We ran PBEsol on IrFe$_{2}$ (space group Cmcm, No. 63) (remark: not the ground state; doubtful) and found that its transverse wave speed c$_{T}$ in a polycrystalline solid is 3.399 km s⁻¹, its Θ$_{D}$ (elastic) is 494.5 K and its spin polarization around the Fermi energy is 2.78 %.
We ran PBEsol on hP16-tungsten triboride and found that its DOS near E$_{F}$ (about ±0.4 eV) is 0.090 states/eV per atom.
When the Mg$_{6}$S$_{5}$Se(010) surface (space group C2/m, No. 12) (t$_{film}$ = 11.1 Å) is calculated with r2SCAN, the electron affinity χ is 2.98 eV.
We ran HSE06 on Co$_{2}$Sc$_{2}$Si (space group P$\bar{1}$, No. 2) and found that its DOS near E$_{F}$ (about ±0.4 eV) is 0.560 states/eV per atom.
We ran PBEsol on Sn$_{3}$Y$_{6}$N$_{2}$ (space group I4/mmm, No. 139) and found that its atomic volume is 24.1 Å3/atom.
We ran r2SCAN+rVV10 on the NiRuTa$_{2}$Si$_{2}$(11$\bar{2}$0) surface (space group R3m, No. 160) (t$_{film}$ = 10.2 Å) and found that its electron affinity χ is 4.42 eV.
We ran HISS on In$_{4}$PAsSb$_{2}$ (space group P$\bar{4}$m2, No. 115) and found that its calculated maximum gap around the Fermi energy is 0.605 eV and its calculated electronic gap between occupied and empty levels is 0.605 eV.
When Ge$_{Sb}$ (site 3 of 3) in ordered Ga$_{0.8}$Al$_{0.2}$Sb (space group F222, No. 22) (1 of 15 replaced) is calculated with r2SCAN, the DOS near E$_{F}$ (about ±0.4 eV) is 0.372 states/eV per atom.
When the Bi$_{2}$AsS(11$\bar{2}$0) surface (space group R$\bar{3}$m, No. 166) (t$_{film}$ = 8.0 Å) is calculated with PBEsol, the E$_{surf}$ is 0.40 J/m².
We ran rev-vdW-DF2 on Ba8CaSe3Te6 (space group P31m) and found that its electron effective mass m* is 0.33 m0.
We ran r2SCAN on the Al$_{2}$Mo$_{2}$Ti(100) surface (space group P4/mbm, No. 127) (t$_{film}$ = 10.1 Å) and found that its average nearest-neighbor distance is 2.544 Å, its slab thickness between the outermost nuclei is 8.887 Å and its closest atom–atom distance is 2.479 Å.
We ran HISS on a (11$\bar{2}$0) surface slab of PdBaP (roughly 8 angstroms thick, using the ordered phase's crystallographic axes, outermost barium atoms replaced by lanthanum) and found that its work function φ is 3.93 eV.
We ran optB88-vdW on Mo$_{Nb}$ (16-fold site) in columbium (space group P6$_{3}$/mmc, No. 194) (1 of 36 replaced) (remark: doubtful: it includes the strain energy of another functional's geometry) and found that its energy of substitution is 0.84 eV.
We ran rVV10 on Sn$_{3}$TiS$_{8}$ (space group P3m1, No. 156) and found that its calculated maximum gap around the Fermi energy is 0.486 eV and its calculated electronic gap between occupied and empty levels is 0.486 eV.
We ran WC on the NiPt$_{2}$Si$_{4}$(10$\bar{1}$1) surface (space group R$\bar{3}$m, No. 166) (t$_{film}$ = 9.7 Å) (remark: doubtful: it includes the strain energy of another functional's geometry) and found that its E$_{surf}$ is 1.22 J/m².
We ran TM on Vac$_{V}^{0}$ in VTiO$_{4}$ (space group Pmc2$_{1}$, No. 26) (24-atom host supercell) and found that its total magnetic moment per cell is 0.999 Bohr magnetons and its largest local magnetic moment (spin contribution) is 0.633 Bohr magnetons.
We ran HSE06 on Ga$_{Zn}$ (site 1 of 2) in Zn$_{2}$HgMgTe$_{4}$ (space group I$\bar{4}$, No. 82) (1 of 8 replaced) (remark: doubtful) and found that its total magnetic moment per cell is 0.250 Bohr magnetons and its largest local magnetic moment (spin contribution) is 0.060 Bohr magnetons.
When the Ti$_{2}$HfSiO$_{8}$(100) surface (space group Imm2, No. 44) (t$_{film}$ = 9.6 Å) is calculated with LAK, the electron affinity χ is 5.96 eV.
We ran PBEsol on Bi$_{I}^{0}$ in a sheet of Bi$_{2}$O$_{2}$BrI (24-atom cell, chemical potentials of the pure elements) (remark: doubtful) and found that its defect formation energy is 3.23 eV.
When the CrNaK$_{2}$H$_{6}$(110) surface (space group Fm$\bar{3}$m, No. 225) (t$_{film}$ = 8.5 Å) is calculated with GAM, the largest local magnetic moment (spin contribution) is 3.136 Bohr magnetons.
When NiCaGe (space group P4/nmm, No. 129) is calculated with LDA (remark: doubtful: it includes the strain energy of another functional's geometry), the ΔE$_{f}$ is -0.62 eV per atom.
We ran HSE06 on Te substituting for P (next to 1 Al and 3 In) in InAl3P2As2 (space group R3m) (1 in 8) and found that its calculated maximum gap around the Fermi energy is 1.608 eV and its calculated electronic gap between occupied and empty levels is 0.000 eV.
We ran HSE06 on the (111) surface of SrTl3 (space group Pm-3m) (14.1 Å film) and found that its work function φ is 3.26 eV.
When V$_{C}^{0}$ in dititanium carbide (space group P$\bar{3}$m1, No. 164) (27-atom host supercell) is calculated with rMS-RPBEl, the DOS near E$_{F}$ (about ±0.4 eV) is 0.876 states/eV per atom.